{"formula": "SrAl2ZrO6", "sg": "P4/mmm", "xc": "r2SCAN", "electron band mass [mₑ]": 0.65}
{"formula": "Sc2ZnGeO6", "sg": "P-6m2", "xc": "RPBE", "electron band mass [mₑ]": 0.49}